DFT results

- amorphous indium zinc oxide (In:Zn = 2:1 in atomic ratio) with interstitial oxygen, at a site where it rests at charge 0 as a peroxide ion, with O bonded to In at 2.26 Å, In at 2.31 Å, In at 2.34 Å, and O bonded to In at 2.22 Å, In at 2.33 Å, Zn at 2.47 Å: r²SCAN (remark: a learned potential made the glass; not checked against measurements, and a related check on crystals missed; the RPA puts such levels lower in energy; one site in one model) (0/-2) level's depth below the conduction band minimum 0.49 eV
- fluorine-on-oxygen substitutional defect in InGaZnO$_{4}$ (amorphous, low density, 5.53 g/cm³), O site originally coordinated by two Zn at 1.84 and 1.87 Å and one In at 2.11 Å: HSE06 (relaxed in HSE06) (remark: a learned potential made the glass; not checked against measurements; one site in one model; may include the glass's own relaxation; the ion has left its site, so it's more like an interstitial near a neutral vacancy; includes a lasting rearrangement of the glass; the glass itself moved as HSE06 relaxed it) (+1/-1) level's depth below the conduction band minimum -0.56 eV
- F_O in amorphous In-Ga-Zn-O (In:Ga:Zn = 1:3:2), O site originally coordinated by Ga (1.85 Å) and two In (2.09 and 2.09 Å): HSE (remark: a learned potential made the glass; not checked against measurements; one site in one model) (+1/-1) level's depth below the conduction band minimum -0.21 eV
- substitutional N at the O site in amorphous In$_{2}$O$_{3}$, at an O site with original In–O bond lengths of 2.12, 2.15, 2.17 and 2.47 Å: HSE (remark: a learned potential made the glass; not checked against measurements, and a related check on crystals missed; the RPA puts such levels lower in energy; one site in one model; includes a lasting rearrangement of the glass) (+1/-1) level's depth below the conduction band minimum 0.13 eV
- Cl on O's site in amorphous In-Ga oxide (In:Ga = 1:1), at an O site originally bonded to Ga at 1.83 Å, In at 2.11 Å, In at 2.16 Å: HSE (remark: a learned potential made the glass; not checked against measurements; one site in one model) (+1/-1) level's depth below the conduction band minimum -0.93 eV
- V_O in amorphous In-Zn-O (In:Zn = 1:2 at. ratio), independent structural model 3 with 156 atoms: HISS (remark: a learned potential made the glass; not checked against measurements) E$_{C}$ − ε(+2/0) with each charge state at its lowest-energy site 0.11 eV
- V_O in amorphous Ga-Zn-O (Ga:Zn = 1:2 at. ratio), independent structural model 6 with 156 atoms: HISS (remark: a learned potential made the glass; not checked against measurements; corrected for the glass's own relaxation) E$_{C}$ − ε(+2/0) with each charge state at its lowest-energy site 0.77 eV
- self-trapped holes (peroxide, charge state +2) in amorphous In-Ga-O (In:Ga = 2:1), within a few Å of an O site at E$_{V}$, initial d(O–In) = 2.02, 2.07, 2.14 Å: DD-PBE0 (remark: a learned potential made the glass; not checked against measurements, and a related check on crystals missed; one site in one model) (+2/0) level's depth below the conduction band minimum 1.75 eV, (+2/0) level relative to the valence band maximum 1.56 eV
- V_O in a-In-Ga-Zn-O (In:Ga:Zn = 2:1:2), independent structural model 3 with 161 atoms: r²SCAN (remark: a learned potential made the glass; not checked against measurements; the RPA puts such levels lower in energy) E$_{C}$ − ε(+2/0) with each charge state at its lowest-energy site -0.38 eV
- F on O's site in amorphous In-Ga-Zn oxide (In:Ga:Zn = 5:1:6), at an O site originally bonded to Ga at 1.84 Å, In at 2.06 Å, In at 2.16 Å: HSE (remark: a learned potential made the glass; not checked against measurements; one site in one model; includes a lasting rearrangement of the glass) (+1/-1) level's depth below the conduction band minimum -0.83 eV
- single H trapped at an O vacancy in amorphous In–Zn–O with an In:Zn cation ratio of 1:1, site-averaged (3 sites) with 1 In + 2 Zn in the surrounding shell: HSE (remark: a learned potential made the glass; not checked against measurements; the RPA puts such levels lower in energy; leaves out sites that trap nothing; some of its traps are shallow in r2SCAN, and may ionise in a larger cell) thermodynamic transition level ε(+1/-1) measured downwards from the CBM, after any downhill hop in each charge state -1.17 eV
- amorphous indium zinc oxide (In:Zn = 5:1 in atomic ratio) with interstitial oxygen, at a site where it rests at charge 0 as a peroxide ion, with O bonded to Zn at 2.05 Å, In at 2.30 Å, In at 2.37 Å, and O bonded to In at 2.12 Å, In at 2.23 Å, In at 2.39 Å: DD-PBE0 (remark: a learned potential made the glass; not checked against measurements, and a related check on crystals missed; one site in one model) (0/-2) level's depth below the conduction band minimum 0.81 eV, (0/-2) level relative to the valence band maximum 1.73 eV
- F on O's site in amorphous In-Ga-Zn oxide (In:Ga:Zn = 1:1:2), at an O site originally bonded to Ga at 1.90 Å, Zn at 2.08 Å, In at 2.09 Å, Zn at 2.25 Å: DD-PBE0 (remark: a learned potential made the glass; not checked against measurements; one site in one model; the ion has left its site, so it's more like an interstitial near a neutral vacancy; includes a lasting rearrangement of the glass) (+1/-1) level's depth below the conduction band minimum 0.17 eV
- V_O in a-In-Ga-Zn-O (In:Ga:Zn = 4:1:1), site average: HSE (remark: a learned potential made the glass; not checked against measurements; the RPA puts such levels lower in energy; leaves out sites that trap nothing, so probably too deep for the whole film; some of its traps are shallow in r2SCAN, and may ionise in a larger cell) (+2/0) level's depth below the conduction band minimum -0.41 eV, thermodynamic transition level ε(+2/0) measured downwards from the CBM, after any downhill hop in each charge state -0.63 eV, ε(+2/0) below the CBM, with both charge states at the same site -0.23 eV
- amorphous indium gallium oxide (In:Ga = 1:5 in atomic ratio) with interstitial oxygen, at a site where it rests at charge 0 as a peroxide ion, with O bonded to Ga at 1.88 Å, In at 2.13 Å, and O bonded to Ga at 1.86 Å: HSE06 (relaxed in HSE06) (remark: a learned potential made the glass; not checked against measurements, and a related check on crystals missed; one site in one model) (0/-1) level's depth below the conduction band minimum 0.94 eV, (0/-1) level relative to the valence band maximum 2.22 eV
- substitutional N on the O site in amorphous Ga-Zn-O (Ga:Zn = 5:1), at the oxygen site whose three bonds to gallium measured 1.82, 1.84 and 1.95 Å before defect formation: HSE06 (relaxed in HSE06) (remark: a learned potential made the glass; not checked against measurements, and a related check on crystals missed; one site in one model; may include the glass's own relaxation) (0/-1) level's depth below the conduction band minimum 1.22 eV, (0/-1) level relative to the valence band maximum 2.18 eV